Calculated properties

Task: estimate the GGA-PBEsol result for K4AgAuP2 (C2/m) (C2/m order with 100% unlike pairs).
Answer: unit-cell edge length a 7.540 angstrom, unit cell dimension b 9.724 angstrom, lattice parameter c 5.933 angstrom, ρ 3.994 g/cm³ and nearest-neighbor distance averaged over all atoms 2.855 angstrom

Task: estimate the GGA-PBEsol result for vacancy-ordered double perovskite cesium hexachlorostannate(IV) (Fm-3m, cubic).
Answer: VRH Poisson's ratio 0.266, polycrystalline longitudinal elastic wave velocity vl 2.321 km/s, isotropic aggregate VS 1.311 km/s and θD from elastic constants 138.5 K

Q: What does GFN1-xTB (tight binding) give for ordered W0.5Mo0.5S3 (Amm2, orthorhombic) (remark: doubtful: it relaxed to a cell whose proportions differ from the given one's by over 8%)?
A: The average volume per atom is 22.1 Å³ per atom.

Task: estimate the GGA-PBE result for wurtzite gallium monophosphide (P63mc, hexagonal) (under biaxial strain of +1.6% in the (10-10) plane, other dimensions fixed).
Answer: average electron effective mass 0.18 m₀
When GaP (F-43m) is measured, the electron mass is 0.25 m_e (n-type, cyclotron mass, B along [100], pulsed-field cyclotron resonance).

Task: estimate the GGA-PBEsol result for SnZrBa2O6 (P4/mmm, tetragonal).
Answer: ΔHf -2.90 eV per atom

Task: estimate the rev-vdW-DF2 result for PbCdCu2S4 (P4mm, tetragonal).
Answer: ρ 5.585 g/cm³, nearest-neighbor distance averaged over all atoms 2.455 angstrom, unit-cell edge length a 4.717 angstrom, lattice parameter c 7.684 angstrom and mean distance between the S site and its first-shell neighbors 2.450 angstrom

Task: estimate the r²SCAN result for double perovskite IrCaBa2O6 (remark: not the ground state).
Answer: largest local magnetic moment (spin contribution) 0.000 μ_B

Task: estimate the GGA-PBEsol result for Cd5STe4 (R3m) (-0.8% uniaxial strain along [11-20]).
Answer: computed minimum direct energy gap 0.223 eV

Q: What does LDA (VWN) give for ordered Ta0.2Nb0.8C (R-3m, rhombohedral) (under biaxial strain of +4.5% in the (0001) plane, other dimensions fixed)?
A: The computed band gap Eg is 0.00 eV.

Task: estimate the HSE06@PBE result for CaH2 (P42/mnm).
Answer: computed band gap Eg 4.12 eV

Task: estimate the r²SCAN result for WTa5N3 (Cm, monoclinic) (-2% (100) biaxial strain).
Answer: average volume per atom 12.8 Å³ per atom

Q: What does GGA-PBEsol give for Sn3In5Cu3Sb (Amm2, orthorhombic) (+1.6% uniaxial deformation along [010])?
A: The N(E) within ~0.4 eV of EF is 0.414 states/eV per atom, the strain energy is 0.525 meV/atom and the σ (uniaxial, tension positive) is 0.503 GPa.

Task: estimate the r²SCAN result for B2 PtTi (at 9 GPa).
Answer: N(E) within ~0.2 eV of EF 1.265 states/eV per atom and Fermi-surface average of vF 4.225 10⁵ m/s

Task: estimate the r²SCANh result for tetragonal PbTiO3 (P4mm) (+1.5% uniaxial strain along [110]).
Answer: computed minimum direct energy gap 3.144 eV

Task: estimate the r²SCAN result for ordered Tl3Si0.5Ge0.5F7 (Cmmm, orthorhombic).
Answer: average volume per atom 16.7 Å³ per atom

Q: What does PBE+D3(BJ)-ATM give for dhcp aluminium (initial structure: P63/mmc)?
A: The θD from elastic constants is 460.9 K.
In experiments on Al (Fm-3m), the Debye temperature is 385 K (calorimetric, Debye fit near T = 0.3 theta).

Q: What does MS2 give for CuBiF4 (R-3m) (remark: doubtful)?
A: The directionally averaged hole effective mass (harmonic mean) is 6.232 m₀.

Q: What does MACE-MPA-0 (machine-learned potential) give for Zn2RuLi (Fm-3m, cubic)?
A: The average volume per atom is 13.8 Å³ per atom.

Q: What does MACE-MPA-0 (machine-learned potential) give for aluminium nitride (+1% (10-10) biaxial strain)?
A: The strain energy is 2.220 meV/atom and the half-trace of the in-plane stress tensor (compression negative) is 3.352 GPa.

Task: estimate the GGA-PBE result for ordered Zr0.5Ti0.5Cr2 (P-3m1, trigonal).
Answer: unit-cell edge length a 4.989 angstrom and lattice parameter c 7.958 angstrom

Task: estimate the GGA-PBE result for Ti2SrPbO6 (P4mm, tetragonal).
Answer: average volume per atom 12.6 Å³ per atom

Q: What does GGA-PBEsol give for Pd3Mg3As4 (R3m, rhombohedral) (keeping the Mg3Ni3As4 lattice)?
A: The nearest-neighbor distance averaged over all atoms is 2.559 angstrom and the average distance from the Pd site to its 4 nearest neighbors is 2.595 angstrom.

Task: estimate the r²SCAN result for NiCoPAs (Pmm2, orthorhombic) (at 8 GPa).
Answer: average volume per atom 12.4 Å³ per atom

Task: estimate the r²SCAN result for Hf3Si3N8 (P31c, trigonal).
Answer: ρ 6.545 g/cm³, nearest-neighbor distance averaged over all atoms 1.816 angstrom, unit-cell edge length a 8.402 angstrom, lattice parameter c 6.073 angstrom and average distance from the Hf site to its 4 nearest neighbors 2.028 angstrom